Na2MnCl4 in Pbam, -3% uniaxial strain along [001] / GGA-PBE / longest distance from Mn to its first shell of neighbours: 2.573 Å / mean transverse strain: 0.918 %
CuPt-ordered GaAs0.5Sb0.5, biaxially strained by -2.25% in the (0001) plane, cell otherwise fixed / r²SCAN / density of states within about 0.2 eV of the Fermi level: 0.008 states/eV per atom / energy relative to the unstrained cell: 13.60 meV/atom / mean in-plane stress, positive in tension: -3.825 GPa